Calculated properties

When the reaction SiCl4(g) + H* → SiCl3* + HCl(g) (exchange with a surface group; the two bonds swap partners) at a surface Si atom at a step's edge on H-covered Si(001)-2×1 with unrebonded SB steps (4.73 nm² cell) is calculated with r2SCAN+rVV10, the Si-Si distance at the transition state (a bond that the reaction forms) is 2.70 Å, the Cl-H distance at the transition state (a bond that the reaction forms) is 1.75 Å, the Si-Cl distance at the transition state (a bond that the reaction breaks) is 2.69 Å, the Si-H distance at the transition state (a bond that the reaction breaks) is 1.81 Å and the lower bound on the transition state's imaginary frequency is 734 cm-1.
We ran r2SCAN+rVV10 on the reaction Si2H6(g) → SiH3* + SiH3* (dissociative adsorption) at the two atoms of one dimer (bare Si and bare Si) on H-terminated Si(001)-(2×1) apart from the reaction site, with one Ge atom in the nearest equivalent top-layer site not bonded to the reaction site (A = 2.36 nm² per surface cell) and found that its Si-Si distance at the transition state (a bond that the reaction forms, shorter of two) is 2.83 Å, its Si-Si distance at the transition state (a bond that the reaction forms, longer of two) is 3.29 Å, its Si-Si distance at the transition state (a bond that the reaction breaks) is 2.45 Å and its lower bound on the transition state's imaginary frequency is 124 cm-1.
We ran r2SCAN+rVV10 on the reaction SiH2Cl2(g) → SiHCl2* + H* (dissociative adsorption) at the two atoms of one dimer (bare Si and bare Si) on clean 2×1-reconstructed Si(001) surface with one Sn atom at the nearest like surface site to which the reaction site is not bonded (A = 2.36 nm² per surface cell) and found that its Si-Si distance at the transition state (a bond that the reaction forms) is 2.85 Å, its H-Si distance at the transition state (a bond that the reaction forms) is 1.68 Å, its Si-H distance at the transition state (a bond that the reaction breaks) is 1.61 Å and its lower bound on the transition state's imaginary frequency is 84 cm-1.